When a Vac_Si-Sn_Si pair in α-quartz SiO2 (total magnetic moment 0 μB for q = -2 and 1 μB for q = -3) is calculated with HSE06 hybrid DFT (remark: the same atoms are lower as another defect; a lower electronic state was found; it has rearranged away from the named sites; one charge is never the lowest (negative U); an unsure charge correction; one vibration describes it poorly; such values missed their lab check), the Huang–Rhys factor S for relaxation in charge state -2 from the geometry of charge state -3 is 88, the effective phonon energy at charge -2, -2/-3 configuration coordinate is 59 meV and the effective phonon energy at charge -3, -2/-3 configuration coordinate is 76 meV.